DFT results

With DFT-PBE, we obtain for Hf2LaKO6 [Fm-3m] a theoretical lowest direct bandgap of 2.582 eV.

Calculations on Ca3AsPO8 [R3m] with HSE06@PBE yield a theoretical lowest direct bandgap of 6.427 eV.

Calculations on Ge3S5Se [P3m1] with PBE+D3(BJ) yield a ρ of 4.254 g cm⁻³, a mean nearest-neighbour distance of 2.435 Å, a cell parameter a of 3.439 Å, a c of 17.42 Å and a ⟨dNN⟩ (Ge site, 6-fold coordination) of 2.441 Å.

With DFT-PBEsol, we obtain for AlGaIn2N4 [P3m1] a theoretical lowest direct bandgap of 0.373 eV.

Calculations on MoTeC2Se2 [P2/m] with DFT (LDA) yield an E_form of 0.85 eV/atom.

With DFT (LDA), we obtain for layered NbLiO2 (at 3 GPa) a harmonic mean of the directional hole effective masses of 0.596 m0.

With DFT (LDA), we obtain for RbKGe2O3 [R-3m] (on the lattice of KRbSn2O3) a theoretical lowest direct bandgap of 0.978 eV.

Calculations on SnHfO4 [Pnc2] with DFT-PBEsol (remark: without LO-TO splitting) yield a top zone-centre optical mode of 753 cm-1.

Calculations on SrCa2P2O8 [R-3m] (+3.6% uniaxial strain along [0001]) with r2SCAN+rVV10 yield an E_strain of 8.561 meV/atom and an applied uniaxial stress (σ > 0 for tension) of 6.425 GPa.

With DFT (LDA), we obtain for Rh (at 15 GPa) a near-Fermi-level density of states (DOS, window half-width ≈ 0.2 eV) of 1.220 states/eV per atom and a mean carrier speed at the Fermi energy of 6.460 10⁵ m/s.

With HSE06@PBE, we obtain for Li6PAs [P-6m2] a theoretical lowest direct bandgap of 2.707 eV.

With PET-MAD-S 1.6 (machine-learned potential), we obtain for MoWN [I4_1md] (+2% uniaxial strain along [110], other dimensions held) an E_strain of 6.655 meV/atom and an applied uniaxial stress (σ > 0 for tension) of 8.680 GPa.

Calculations on NbTa3Se16I2 [F222] (-2% uniaxial strain along [001]) with DFT-PBEsol yield an E_strain of 1.684 meV/atom and an applied uniaxial stress (σ > 0 for tension) of -1.024 GPa.

Calculations on AlNbO4 [P21/c] with MACE-MPA-0 (machine-learned potential) yield an E_form of -2.72 eV/atom.

Calculations on ZrCuLiS3 [Cmcm] (+2.25% biaxial strain in the (001) plane) with DFT-PBE yield a cell parameter a of 3.737 Å, a lattice parameter b of 12.63 Å, a c of 9.716 Å, a ρ of 3.737 g cm⁻³, a mean nearest-neighbour distance of 2.434 Å and a minimum first-shell distance around S of 2.278 Å.

With DFT-PBEsol, we obtain for otavite (CdCO3) [R-3c] a lowest Γ-point phonon frequency excluding acoustic modes (imaginary reported as negative) of 90.16 cm-1.

Calculations on TiMg2SiO6 [R3] (-1% uniaxial strain along [1-100]) with DFT-PBE yield a cell parameter a of 4.930 Å, a c of 13.73 Å, a ρ of 3.776 g cm⁻³, a mean nearest-neighbour distance of 1.867 Å, a minimum first-shell distance around Mg of 2.033 Å and a longest Mg bond length in the first coordination shell of 2.201 Å.

With DFT-r2SCAN, we obtain for an isolated sheet of Ga2TeSe (+4.5% uniaxial strain along a shortest lattice vector, other dimensions held) (remark: doubtful) an ionization potential of 5.93 eV.

With HSEsol, we obtain for MnScSr2O5F [Pmmm] (remark: not the ground state) a theoretical bandgap of 0.00 eV.

With revPBE, we obtain for Hf2ZrTiSi4 [Pm] (+0.8% biaxial strain in the (010) plane) a near-Fermi-level density of states (DOS, window half-width ≈ 0.2 eV) of 0.273 states/eV per atom.

Calculations on Ge5C3 [R3m] (at 2 GPa) with DFT-PBEsol yield a cell parameter a of 2.821 Å, a c of 47.48 Å, a ρ of 6.078 g cm⁻³, a mean nearest-neighbour distance of 1.975 Å and an average distance from the Ge site to its first coordination shell of 2.046 Å.

Calculations on an isolated sheet of VHfSe2Te2 with DFT-PBE yield a mean nearest-neighbour distance of 2.639 Å, a thickness between the outermost atoms of 3.412 Å, a cell parameter a of 3.695 Å, a lattice parameter b of 6.400 Å and a ⟨dNN⟩ (V site, 6-fold coordination) of 2.664 Å.

With PW91, we obtain for Ni7Co2Fe3 [P-4m2] (+2.4% biaxial strain in the (001) plane) a magnetic moment of 1.35 μB per atom.

Calculations on TaW3S4Se4 [P3m1] (+1.6% biaxial strain in the (0001) plane) with DFT-PBE yield a near-Fermi-level density of states (DOS, window half-width ≈ 0.4 eV) of 0.192 states/eV per atom.

Calculations on Ge2SbInTe5 [P3m1] (P3m1 order with 10% unlike pairs) with rVV10 yield an E_form of -0.14 eV/atom.

With DFT-PBEsol, we obtain for Hg2AsI [R3m] (+1.6% biaxial strain in the (0001) plane, other dimensions held) a near-Fermi-level density of states (DOS, window half-width ≈ 0.2 eV) of 0.088 states/eV per atom, an E_strain of 4.666 meV/atom and a mean in-plane normal stress in the tension-positive convention of 1.360 GPa.

With DFT-r2SCAN, we obtain for NiAg11Sn3Sb [Pm] (-3% biaxial strain in the (100) plane) a longest Sb bond length in the first coordination shell of 3.544 Å and a strain perpendicular to the (100) plane of 5.111 %.

With DFT-r2SCAN, we obtain for L10 NiCu [P4/mmm] an E_form of 0.08 eV/atom.

With HSE06@PBE, we obtain for Zn3Cd2CaO6 [P3m1] a theoretical lowest direct bandgap of 1.731 eV.

Calculations on pyrochlore Mo2Gd2O7 (+0.5% uniaxial strain along [001]) with DFT-PBEsol yield a ρ of 7.523 g cm⁻³, a mean nearest-neighbour distance of 2.077 Å, a minimum first-shell distance around Mo of 2.020 Å, a longest Mo bond length in the first coordination shell of 2.020 Å and a mean lateral strain ε_lat of -0.145 %.

With DFT-PBEsol, we obtain for Rh3Mo2 [P-3m1] (at 15 GPa) a cell parameter a of 2.671 Å, a c of 22.11 Å, a ρ of 12.17 g cm⁻³, a mean nearest-neighbour distance of 2.630 Å, a minimum first-shell distance around Mo of 2.614 Å and a longest Mo bond length in the first coordination shell of 2.851 Å.

With GLLB-SC, we obtain for InGa5N6 [R3] (+1.6% biaxial strain in the (11-20) plane, other dimensions held) a harmonic mean of the directional hole effective masses of 0.366 m0.